Computed values

hafnium dioxide [Pca21, orthorhombic], point defect Si_Hf, charge -1, spin 1/2, about C1 symmetry, nucleus: O with 1 Si at 1.70 Å and 2 Hf at 2.09 to 2.24 Å, 1.7 Å from the atom with the most spin; r2SCAN on HSE06 geometries (remark: the electron may be partly the host's own; the sign means little, as η is near 1); nuclear quadrupole coupling constant of ¹⁷O: -3.44 MHz